Relaxed structures from a DFT study of Si at the coincidence interface of Mo(110) with N-terminated WC-type TaN(0001)

They can include metastable forms and reference structures, such as a clean host or a free molecule. Learned potentials proposed many of the starting structures, and made any amorphous part.

A slab (Mo88N56SiTa42), relaxed in r2SCAN with the first 43 atoms held:
187
Lattice="0 7.7175 0 -13.6428 0 0 0 0 34.03" pbc="T T F"
Ta -7.311 0.34 13.397
Ta -13.247 1.516 13.412
Ta -2.503 2.002 13.376
Ta -5.38 2.527 13.371
Ta -8.296 3.112 13.43
Ta -0.578 4.255 13.393
Ta -3.467 4.739 13.373
Ta -6.343 5.292 13.394
Ta -12.262 6.477 13.447
Ta -1.54 6.986 13.381
Ta -4.421 7.488 13.366
Ta -10.272 0.92 13.471
Ta -11.268 3.704 13.487
Ta -9.288 5.874 13.455
N -6.949 1.996 14.668
N -7.91 4.771 14.691
N -5.987 6.945 14.685
N -8.869 7.511 14.684
N -12.034 0.483 14.808
N -1.248 0.929 14.797
N -4.09 1.382 14.767
N -9.873 2.564 14.752
N -13.005 3.226 14.801
N -2.207 3.646 14.785
N -5.044 4.138 14.751
N -0.305 5.943 14.792
N -3.147 6.373 14.777
N -10.993 5.407 14.867
Mo -2.553 1.939 16.229
Mo -5.4 2.187 16.242
Mo -0.736 4.326 16.245
Mo -3.5 4.634 16.224
Mo -1.613 6.983 16.233
Mo -4.436 7.294 16.222
Mo -13.432 1.659 16.27
Mo -9.119 4.539 16.331
Mo -6.352 4.677 16.347
Mo -12.505 6.724 16.314
Mo -10.798 1.793 16.408
Mo -8.129 2.03 16.39
Mo -9.86 7.12 16.394
Mo -7.203 7.239 16.376
Mo -11.783 4.179 16.456
N -1.134 0.949 6.517
N -4.058 1.505 6.498
N -6.986 2.055 6.526
N -12.829 3.147 6.546
N -2.107 3.708 6.506
N -5.034 4.262 6.503
N -7.96 4.808 6.542
N -0.16 5.907 6.531
N -3.082 6.466 6.499
N -6.01 7.018 6.512
N -11.856 0.388 6.556
N -9.908 2.595 6.564
N -10.882 5.349 6.565
N -8.934 7.56 6.554
Ta -2.458 2.037 7.529
Ta -5.389 2.589 7.528
Ta -3.434 4.794 7.524
Ta -6.367 5.344 7.542
Ta -1.483 6.996 7.541
Ta -4.411 7.551 7.521
Ta -7.345 0.38 7.556
Ta -10.272 0.92 7.597
Ta -13.182 1.475 7.572
Ta -8.322 3.133 7.576
Ta -11.242 3.676 7.599
Ta -0.51 4.236 7.556
Ta -9.298 5.885 7.59
Ta -12.212 6.433 7.587
N -1.174 0.915 9.124
N -4.11 1.458 9.104
N -7.05 2.009 9.132
N -2.151 3.668 9.113
N -5.091 4.213 9.109
N -8.026 4.767 9.149
N -0.198 5.878 9.139
N -3.13 6.42 9.105
N -6.072 6.968 9.118
N -11.9 0.366 9.166
N -9.968 2.568 9.173
N -12.867 3.125 9.156
N -10.934 5.324 9.175
N -8.999 7.525 9.162
Ta -7.361 0.352 10.521
Ta -13.203 1.472 10.535
Ta -2.483 2.01 10.493
Ta -5.41 2.554 10.493
Ta -8.336 3.112 10.542
Ta -0.534 4.226 10.519
Ta -3.459 4.762 10.489
Ta -6.385 5.311 10.509
Ta -1.508 6.977 10.504
Ta -4.434 7.515 10.487
Ta -10.284 0.915 10.566
Ta -11.257 3.675 10.572
Ta -9.311 5.872 10.558
Ta -12.229 6.433 10.555
N -4.101 1.441 11.929
N -2.164 3.663 11.943
N -5.074 4.197 11.937
N -3.132 6.407 11.933
N -6.044 6.954 11.939
N -11.914 0.385 12.007
N -1.192 0.92 11.956
N -7.023 2.002 11.95
N -9.959 2.572 12.016
N -12.886 3.145 11.994
N -8.001 4.765 11.973
N -10.94 5.335 12.027
N -0.218 5.893 11.973
N -8.982 7.523 11.99
Mo -0.844 0.586 18.498
Mo -6.305 0.714 18.494
Mo -3.574 0.688 18.475
Mo -1.765 3.198 18.495
Mo -7.242 3.281 18.496
Mo -4.482 3.283 18.478
Mo -13.587 5.704 18.546
Mo -8.166 5.829 18.526
Mo -2.663 5.808 18.474
Mo -5.399 5.857 18.478
Mo -11.801 0.554 18.596
Mo -9.061 0.661 18.606
Mo -12.706 3.115 18.62
Mo -9.974 3.195 18.623
Mo -10.877 5.73 18.612
Mo -5.415 1.983 20.737
Mo -2.684 1.955 20.725
Mo -3.603 4.539 20.729
Mo -4.5 7.125 20.728
Mo -1.787 7.087 20.744
Mo -13.612 1.926 20.777
Mo -10.86 1.919 20.821
Mo -8.128 1.946 20.789
Mo -11.788 4.491 20.816
Mo -9.03 4.505 20.797
Mo -6.317 4.55 20.752
Mo -0.882 4.512 20.761
Mo -12.7 7.067 20.786
Mo -9.951 7.069 20.798
Mo -7.22 7.103 20.767
Mo -11.785 0.645 23.014
Mo -9.03 0.652 23.033
Mo -6.32 0.668 22.987
Mo -3.609 0.664 22.958
Mo -0.882 0.651 22.981
Mo -12.7 3.219 23.002
Mo -9.953 3.22 23.024
Mo -7.226 3.229 23.008
Mo -4.503 3.228 22.959
Mo -1.799 3.228 22.984
Mo -13.615 5.794 22.99
Mo -10.866 5.791 23.012
Mo -8.14 5.801 23.001
Mo -5.426 5.793 22.966
Mo -2.696 5.801 22.966
Mo -13.617 1.944 25.238
Mo -2.699 1.934 25.212
Mo -5.441 1.968 25.236
Mo -11.786 4.518 25.231
Mo -6.321 4.5 25.2
Mo -3.624 4.534 25.231
Mo -0.875 4.508 25.23
Mo -12.698 7.078 25.239
Mo -9.956 7.086 25.247
Mo -7.188 7.07 25.248
Mo -4.485 7.115 25.163
Mo -1.778 7.093 25.212
Mo -10.872 1.94 25.253
Mo -8.122 1.944 25.283
Mo -9.021 4.493 25.253
Mo -9.05 0.589 27.321
Mo -6.332 0.626 27.293
Mo -3.646 0.624 27.339
Mo -10.069 3.233 27.348
Mo -4.41 3.264 27.317
Mo -8.099 5.839 27.284
Mo -2.666 5.814 27.312
Si -5.348 5.87 27.3
Mo -11.802 0.603 27.359
Mo -0.905 0.681 27.35
Mo -12.669 3.21 27.364
Mo -1.848 3.208 27.357
Mo -13.611 5.768 27.352
Mo -10.867 5.77 27.363

A slab (Mo89N56SiTa42), relaxed in r2SCAN with the first 43 atoms held:
188
Lattice="0 7.7175 0 -13.6428 0 0 0 0 34.03" pbc="T T F"
Ta -7.311 0.34 13.397
Ta -13.247 1.516 13.412
Ta -2.503 2.002 13.376
Ta -5.38 2.527 13.371
Ta -8.296 3.112 13.43
Ta -0.578 4.255 13.393
Ta -3.467 4.739 13.373
Ta -6.343 5.292 13.394
Ta -12.262 6.477 13.447
Ta -1.54 6.986 13.381
Ta -4.421 7.488 13.366
Ta -10.272 0.92 13.471
Ta -11.268 3.704 13.487
Ta -9.288 5.874 13.455
N -6.949 1.996 14.668
N -7.91 4.771 14.691
N -5.987 6.945 14.685
N -8.869 7.511 14.684
N -12.034 0.483 14.808
N -1.248 0.929 14.797
N -4.09 1.382 14.767
N -9.873 2.564 14.752
N -13.005 3.226 14.801
N -2.207 3.646 14.785
N -5.044 4.138 14.751
N -0.305 5.943 14.792
N -3.147 6.373 14.777
N -10.993 5.407 14.867
Mo -2.553 1.939 16.229
Mo -5.4 2.187 16.242
Mo -0.736 4.326 16.245
Mo -3.5 4.634 16.224
Mo -1.613 6.983 16.233
Mo -4.436 7.294 16.222
Mo -13.432 1.659 16.27
Mo -9.119 4.539 16.331
Mo -6.352 4.677 16.347
Mo -12.505 6.724 16.314
Mo -10.798 1.793 16.408
Mo -8.129 2.03 16.39
Mo -9.86 7.12 16.394
Mo -7.203 7.239 16.376
Mo -11.783 4.179 16.456
N -1.13 0.95 6.517
N -4.054 1.507 6.498
N -6.981 2.057 6.526
N -12.825 3.148 6.547
N -2.104 3.709 6.507
N -5.03 4.264 6.503
N -7.956 4.81 6.543
N -0.156 5.908 6.531
N -3.079 6.467 6.5
N -6.006 7.019 6.512
N -11.852 0.389 6.557
N -9.904 2.596 6.564
N -10.878 5.35 6.565
N -8.93 7.561 6.555
Ta -2.456 2.038 7.529
Ta -5.387 2.59 7.528
Ta -3.432 4.795 7.524
Ta -6.365 5.345 7.542
Ta -1.482 6.996 7.541
Ta -4.409 7.552 7.521
Ta -7.343 0.38 7.556
Ta -10.27 0.921 7.597
Ta -13.18 1.476 7.572
Ta -8.32 3.134 7.576
Ta -11.241 3.676 7.6
Ta -0.508 4.237 7.557
Ta -9.296 5.886 7.591
Ta -12.21 6.434 7.588
N -1.173 0.915 9.124
N -4.109 1.458 9.104
N -7.05 2.009 9.132
N -2.151 3.669 9.113
N -5.091 4.213 9.109
N -8.026 4.767 9.15
N -0.197 5.879 9.139
N -3.129 6.421 9.106
N -6.071 6.968 9.118
N -11.9 0.367 9.166
N -9.968 2.568 9.173
N -12.867 3.125 9.156
N -10.934 5.325 9.175
N -8.999 7.526 9.162
Ta -7.361 0.352 10.521
Ta -13.203 1.473 10.536
Ta -2.483 2.011 10.494
Ta -5.409 2.554 10.493
Ta -8.336 3.112 10.542
Ta -0.533 4.226 10.519
Ta -3.458 4.762 10.489
Ta -6.385 5.311 10.509
Ta -1.508 6.977 10.504
Ta -4.433 7.515 10.487
Ta -10.284 0.916 10.566
Ta -11.256 3.676 10.572
Ta -9.31 5.872 10.559
Ta -12.229 6.434 10.555
N -4.101 1.441 11.929
N -2.164 3.663 11.944
N -5.073 4.197 11.937
N -3.132 6.407 11.933
N -6.044 6.954 11.939
N -11.914 0.385 12.007
N -1.191 0.92 11.956
N -7.022 2.002 11.95
N -9.959 2.572 12.016
N -12.885 3.145 11.994
N -8.001 4.765 11.974
N -10.94 5.336 12.027
N -0.218 5.893 11.973
N -8.981 7.523 11.99
Mo -0.849 0.583 18.502
Mo -6.307 0.71 18.493
Mo -3.575 0.685 18.474
Mo -1.766 3.196 18.493
Mo -7.242 3.278 18.495
Mo -4.483 3.277 18.483
Mo -13.588 5.701 18.542
Mo -8.166 5.825 18.524
Mo -2.665 5.805 18.474
Mo -5.398 5.854 18.479
Mo -11.804 0.548 18.593
Mo -9.063 0.655 18.604
Mo -12.709 3.11 18.618
Mo -9.976 3.189 18.625
Mo -10.88 5.725 18.611
Mo -2.696 1.941 20.737
Mo -5.417 1.975 20.734
Mo -3.605 4.533 20.732
Mo -4.508 7.111 20.726
Mo -1.79 7.075 20.741
Mo -13.616 1.919 20.775
Mo -10.864 1.912 20.815
Mo -8.125 1.939 20.791
Mo -11.794 4.482 20.815
Mo -9.035 4.496 20.793
Mo -6.322 4.541 20.752
Mo -0.89 4.502 20.761
Mo -12.706 7.056 20.783
Mo -9.955 7.062 20.796
Mo -7.224 7.095 20.77
Mo -11.792 0.632 23.01
Mo -9.045 0.649 23.023
Mo -6.322 0.641 22.992
Mo -3.614 0.644 22.963
Mo -0.887 0.637 22.975
Mo -12.708 3.208 23.005
Mo -9.963 3.209 23.016
Mo -7.233 3.214 23.009
Mo -4.518 3.221 22.964
Mo -1.799 3.212 22.976
Mo -13.621 5.781 22.991
Mo -10.869 5.778 23.003
Mo -8.143 5.789 23.005
Mo -5.428 5.782 22.983
Mo -2.707 5.789 22.978
Mo -13.624 1.931 25.238
Mo -5.44 1.942 25.229
Mo -2.712 1.904 25.175
Mo -11.786 4.505 25.23
Mo -6.334 4.494 25.235
Mo -3.611 4.492 25.234
Mo -0.885 4.497 25.225
Mo -12.693 7.086 25.207
Mo -9.961 7.073 25.241
Mo -7.23 7.07 25.233
Mo -4.504 7.052 25.227
Mo -1.784 7.072 25.218
Mo -10.886 1.938 25.259
Mo -8.142 1.921 25.262
Mo -9.033 4.48 25.251
Mo -11.8 0.621 27.336
Mo -9.051 0.568 27.33
Mo -6.308 0.596 27.329
Mo -3.612 0.632 27.324
Mo -0.894 0.652 27.344
Mo -4.491 3.213 27.314
Mo -8.175 5.803 27.335
Mo -5.424 5.83 27.321
Mo -12.694 3.22 27.441
Mo -10.057 3.228 27.356
Mo -1.861 3.154 27.353
Mo -13.568 5.822 27.35
Mo -10.856 5.757 27.357
Mo -2.675 5.795 27.434
Si -0.907 4.505 29.129

A slab (Mo89N56SiTa42), relaxed in r2SCAN with the first 43 atoms held:
188
Lattice="0 7.7175 0 -13.6428 0 0 0 0 34.03" pbc="T T F"
Ta -7.311 0.34 13.397
Ta -13.247 1.516 13.412
Ta -2.503 2.002 13.376
Ta -5.38 2.527 13.371
Ta -8.296 3.112 13.43
Ta -0.578 4.255 13.393
Ta -3.467 4.739 13.373
Ta -6.343 5.292 13.394
Ta -12.262 6.477 13.447
Ta -1.54 6.986 13.381
Ta -4.421 7.488 13.366
Ta -10.272 0.92 13.471
Ta -11.268 3.704 13.487
Ta -9.288 5.874 13.455
N -6.949 1.996 14.668
N -7.91 4.771 14.691
N -5.987 6.945 14.685
N -8.869 7.511 14.684
N -12.034 0.483 14.808
N -1.248 0.929 14.797
N -4.09 1.382 14.767
N -9.873 2.564 14.752
N -13.005 3.226 14.801
N -2.207 3.646 14.785
N -5.044 4.138 14.751
N -0.305 5.943 14.792
N -3.147 6.373 14.777
N -10.993 5.407 14.867
Mo -2.553 1.939 16.229
Mo -5.4 2.187 16.242
Mo -0.736 4.326 16.245
Mo -3.5 4.634 16.224
Mo -1.613 6.983 16.233
Mo -4.436 7.294 16.222
Mo -13.432 1.659 16.27
Mo -9.119 4.539 16.331
Mo -6.352 4.677 16.347
Mo -12.505 6.724 16.314
Mo -10.798 1.793 16.408
Mo -8.129 2.03 16.39
Mo -9.86 7.12 16.394
Mo -7.203 7.239 16.376
Mo -11.783 4.179 16.456
N -1.132 0.95 6.517
N -4.056 1.506 6.498
N -6.984 2.056 6.526
N -12.827 3.148 6.546
N -2.106 3.709 6.506
N -5.032 4.263 6.503
N -7.958 4.809 6.542
N -0.158 5.908 6.531
N -3.081 6.466 6.499
N -6.008 7.019 6.512
N -11.854 0.388 6.556
N -9.906 2.596 6.564
N -10.88 5.349 6.565
N -8.932 7.561 6.554
Ta -2.457 2.037 7.529
Ta -5.388 2.59 7.528
Ta -3.433 4.795 7.524
Ta -6.365 5.344 7.542
Ta -1.483 6.996 7.541
Ta -4.41 7.552 7.521
Ta -7.344 0.38 7.556
Ta -10.271 0.921 7.597
Ta -13.181 1.476 7.572
Ta -8.321 3.133 7.576
Ta -11.241 3.676 7.599
Ta -0.509 4.236 7.557
Ta -9.297 5.885 7.591
Ta -12.211 6.433 7.587
N -1.173 0.915 9.124
N -4.109 1.458 9.104
N -7.05 2.01 9.132
N -2.151 3.668 9.113
N -5.091 4.213 9.109
N -8.026 4.768 9.149
N -0.197 5.879 9.139
N -3.129 6.421 9.105
N -6.071 6.968 9.118
N -11.9 0.367 9.166
N -9.968 2.568 9.173
N -12.867 3.125 9.156
N -10.934 5.325 9.175
N -8.999 7.526 9.162
Ta -7.361 0.352 10.521
Ta -13.203 1.473 10.535
Ta -2.483 2.011 10.493
Ta -5.409 2.554 10.493
Ta -8.336 3.112 10.542
Ta -0.534 4.226 10.519
Ta -3.458 4.762 10.489
Ta -6.385 5.311 10.509
Ta -1.508 6.977 10.504
Ta -4.433 7.515 10.487
Ta -10.284 0.916 10.566
Ta -11.256 3.676 10.572
Ta -9.31 5.872 10.558
Ta -12.229 6.434 10.555
N -4.101 1.441 11.929
N -2.164 3.663 11.943
N -5.074 4.197 11.937
N -3.132 6.407 11.933
N -6.044 6.954 11.938
N -11.914 0.385 12.007
N -1.191 0.92 11.956
N -7.023 2.002 11.95
N -9.959 2.572 12.016
N -12.886 3.145 11.994
N -8.001 4.765 11.974
N -10.94 5.336 12.027
N -0.218 5.894 11.973
N -8.981 7.523 11.99
Mo -0.847 0.584 18.5
Mo -6.305 0.712 18.493
Mo -3.574 0.685 18.474
Mo -1.766 3.196 18.494
Mo -7.24 3.28 18.493
Mo -4.484 3.279 18.479
Mo -13.589 5.701 18.543
Mo -8.166 5.825 18.526
Mo -2.665 5.803 18.478
Mo -5.4 5.852 18.477
Mo -11.803 0.548 18.595
Mo -9.061 0.658 18.605
Mo -12.706 3.11 18.619
Mo -9.974 3.192 18.624
Mo -10.877 5.725 18.611
Mo -2.692 1.946 20.73
Mo -5.418 1.978 20.741
Mo -3.6 4.534 20.73
Mo -4.502 7.117 20.733
Mo -1.785 7.08 20.746
Mo -13.619 1.918 20.777
Mo -10.868 1.913 20.818
Mo -8.129 1.939 20.787
Mo -11.796 4.483 20.81
Mo -9.033 4.499 20.794
Mo -6.317 4.543 20.759
Mo -0.883 4.505 20.761
Mo -12.701 7.057 20.785
Mo -9.954 7.059 20.803
Mo -7.216 7.096 20.77
Mo -11.794 0.637 23.008
Mo -9.04 0.646 23.002
Mo -3.605 0.641 22.951
Mo -0.88 0.637 22.987
Mo -6.322 0.651 22.977
Mo -12.702 3.209 23.001
Mo -9.967 3.216 23.008
Mo -7.224 3.24 23.012
Mo -4.507 3.211 22.973
Mo -1.799 3.214 22.982
Mo -13.62 5.783 23
Mo -10.869 5.787 23.022
Mo -8.139 5.803 23.011
Mo -5.428 5.779 22.983
Mo -2.701 5.793 22.961
Mo -13.608 1.928 25.243
Mo -10.852 1.922 25.229
Mo -8.146 1.925 25.176
Mo -5.429 1.95 25.21
Mo -2.684 1.927 25.206
Mo -3.629 4.529 25.224
Mo -0.896 4.484 25.199
Mo -12.706 7.067 25.244
Mo -9.963 7.059 25.23
Mo -7.195 7.072 25.24
Mo -4.499 7.083 25.154
Mo -1.798 7.086 25.247
Mo -11.798 4.495 25.251
Mo -9.036 4.491 25.263
Mo -6.325 4.507 25.268
Mo -3.692 0.68 27.346
Mo -9.938 3.162 27.31
Mo -1.814 3.196 27.325
Mo -4.409 3.257 27.321
Mo -2.754 5.848 27.304
Mo -8.974 0.564 27.356
Mo -0.88 0.633 27.446
Mo -11.741 0.676 27.358
Mo -12.686 3.219 27.354
Mo -8.29 5.719 27.373
Mo -0.045 5.711 27.361
Mo -10.883 5.777 27.436
Mo -6.73 1.736 27.518
Mo -5.888 7.142 27.539
Si -12.722 7.064 29.127

A slab (Mo89N56SiTa42), relaxed in r2SCAN with the first 43 atoms held:
188
Lattice="0 7.7175 0 -13.6428 0 0 0 0 34.03" pbc="T T F"
Ta -7.311 0.34 13.397
Ta -13.247 1.516 13.412
Ta -2.503 2.002 13.376
Ta -5.38 2.527 13.371
Ta -8.296 3.112 13.43
Ta -0.578 4.255 13.393
Ta -3.467 4.739 13.373
Ta -6.343 5.292 13.394
Ta -12.262 6.477 13.447
Ta -1.54 6.986 13.381
Ta -4.421 7.488 13.366
Ta -10.272 0.92 13.471
Ta -11.268 3.704 13.487
Ta -9.288 5.874 13.455
N -6.949 1.996 14.668
N -7.91 4.771 14.691
N -5.987 6.945 14.685
N -8.869 7.511 14.684
N -12.034 0.483 14.808
N -1.248 0.929 14.797
N -4.09 1.382 14.767
N -9.873 2.564 14.752
N -13.005 3.226 14.801
N -2.207 3.646 14.785
N -5.044 4.138 14.751
N -0.305 5.943 14.792
N -3.147 6.373 14.777
N -10.993 5.407 14.867
Mo -2.553 1.939 16.229
Mo -5.4 2.187 16.242
Mo -0.736 4.326 16.245
Mo -3.5 4.634 16.224
Mo -1.613 6.983 16.233
Mo -4.436 7.294 16.222
Mo -13.432 1.659 16.27
Mo -9.119 4.539 16.331
Mo -6.352 4.677 16.347
Mo -12.505 6.724 16.314
Mo -10.798 1.793 16.408
Mo -8.129 2.03 16.39
Mo -9.86 7.12 16.394
Mo -7.203 7.239 16.376
Mo -11.783 4.179 16.456
Si -1.787 5.364 5.438
N -2.089 3.863 6.37
N -0.346 5.86 6.391
N -2.967 6.355 6.361
N -11.891 0.362 6.538
N -1.148 0.978 6.513
N -4.041 1.504 6.469
N -7.017 2.047 6.524
N -5.049 4.245 6.515
N -7.988 4.79 6.547
N -5.983 6.984 6.505
N -9.922 2.56 6.562
N -12.859 3.159 6.556
N -10.935 5.34 6.556
N -8.934 7.557 6.563
Ta -7.31 0.354 7.542
Ta -2.457 2.084 7.521
Ta -5.37 2.544 7.518
Ta -6.368 5.342 7.528
Ta -4.348 7.541 7.519
Ta -10.295 0.887 7.591
Ta -13.177 1.463 7.552
Ta -8.327 3.121 7.574
Ta -11.233 3.673 7.589
Ta -0.461 4.2 7.64
Ta -3.507 4.77 7.606
Ta -9.326 5.877 7.588
Ta -12.266 6.415 7.59
Ta -1.479 7.091 7.632
N -1.172 0.929 9.147
N -4.11 1.453 9.096
N -7.047 2.002 9.124
N -2.151 3.667 9.094
N -5.084 4.213 9.117
N -8.028 4.761 9.146
N -0.185 5.891 9.124
N -3.134 6.438 9.088
N -6.074 6.968 9.115
N -11.894 0.358 9.16
N -9.965 2.565 9.166
N -12.857 3.129 9.17
N -10.93 5.326 9.168
N -9.001 7.514 9.16
Ta -7.363 0.349 10.516
Ta -13.199 1.474 10.537
Ta -2.485 2.014 10.491
Ta -5.411 2.551 10.492
Ta -8.335 3.108 10.54
Ta -0.532 4.23 10.525
Ta -3.458 4.766 10.495
Ta -6.387 5.31 10.507
Ta -1.508 6.98 10.512
Ta -4.437 7.517 10.481
Ta -10.282 0.912 10.562
Ta -11.252 3.675 10.572
Ta -9.31 5.869 10.557
Ta -12.225 6.434 10.552
N -4.102 1.441 11.926
N -7.023 2 11.948
N -2.164 3.664 11.944
N -5.074 4.196 11.936
N -3.133 6.409 11.934
N -6.045 6.953 11.937
N -11.913 0.384 12.005
N -1.191 0.923 11.956
N -9.958 2.571 12.014
N -12.884 3.146 11.994
N -8.001 4.763 11.973
N -10.94 5.335 12.026
N -0.216 5.895 11.975
N -8.982 7.522 11.989
Mo -0.846 0.586 18.5
Mo -6.305 0.713 18.494
Mo -3.575 0.688 18.473
Mo -1.766 3.199 18.495
Mo -7.24 3.283 18.494
Mo -4.483 3.28 18.48
Mo -13.589 5.703 18.544
Mo -8.165 5.828 18.525
Mo -2.664 5.805 18.477
Mo -5.4 5.855 18.477
Mo -11.802 0.551 18.596
Mo -9.061 0.661 18.605
Mo -12.706 3.113 18.619
Mo -9.973 3.195 18.625
Mo -10.877 5.729 18.612
Mo -5.415 1.982 20.74
Mo -2.687 1.954 20.734
Mo -3.601 4.541 20.729
Mo -4.5 7.121 20.732
Mo -1.786 7.087 20.744
Mo -13.616 1.924 20.777
Mo -10.867 1.919 20.818
Mo -8.128 1.941 20.788
Mo -11.796 4.487 20.81
Mo -9.035 4.501 20.796
Mo -6.317 4.547 20.759
Mo -0.881 4.511 20.761
Mo -12.7 7.064 20.787
Mo -9.953 7.063 20.801
Mo -7.216 7.101 20.768
Mo -11.791 0.643 23.009
Mo -3.604 0.648 22.954
Mo -0.88 0.647 22.985
Mo -9.043 0.657 23.005
Mo -6.32 0.656 22.98
Mo -12.701 3.217 23.008
Mo -9.965 3.224 23.009
Mo -7.22 3.243 23.009
Mo -4.507 3.22 22.973
Mo -1.798 3.222 22.983
Mo -13.618 5.792 22.999
Mo -10.867 5.793 23.018
Mo -8.138 5.808 23.014
Mo -5.426 5.788 22.981
Mo -2.694 5.795 22.965
Mo -13.61 1.939 25.245
Mo -8.146 1.925 25.179
Mo -5.434 1.955 25.212
Mo -2.691 1.955 25.199
Mo -11.787 4.504 25.249
Mo -3.623 4.541 25.223
Mo -0.878 4.514 25.234
Mo -9.964 7.062 25.229
Mo -7.197 7.07 25.235
Mo -4.494 7.093 25.156
Mo -1.795 7.106 25.241
Mo -10.864 1.91 25.263
Mo -9.026 4.481 25.252
Mo -6.316 4.511 25.266
Mo -12.701 7.077 25.25
Mo -3.686 0.709 27.34
Mo -9.955 3.153 27.326
Mo -1.812 3.235 27.34
Mo -4.412 3.289 27.313
Mo -8.249 5.703 27.335
Mo -2.716 5.858 27.312
Mo -11.784 0.616 27.364
Mo -8.978 0.563 27.359
Mo -0.89 0.68 27.356
Mo -12.672 3.237 27.361
Mo -10.862 5.775 27.354
Mo -0.003 5.781 27.357
Mo -6.752 1.773 27.518
Mo -5.88 7.17 27.527
